1. SiH2I2 adsorbed on GaN(0001), with OH on three in four of the top Ga atoms and H2O on the rest, coverage 0.95 per nm², intact: r2SCAN+rVV10 (remark: the slab has an unscreened polarization field; the surface is metastable, as it has a lower form; at best metastable, as a reacted form is lower in r2SCAN+rVV10; a bond of the surface opens) shortest bond from adsorbate Si to surface O 1.79 Å, d<sub>min</sub>(H···I) for O-H···I hydrogen bonds donated by the surface 2.54 Å, largest Δd(I-Si) on adsorption 0.348 Å, largest Δd(Si-H) on adsorption 0.009 Å